| compound | symmetry | case | method | result |
|---|---|---|---|---|
| HgCd₅Se₄Te₂ | No. 8 | neutral tellurium self-interstitial, calculated in a cell of 36 atoms | hybrid DFT (HSE06) | largest displacement of a host atom 1.842 angstrom |
| Cu₂Ti₃ | No. 139 | - | HSEsol | computed bandgap 0.0 eV |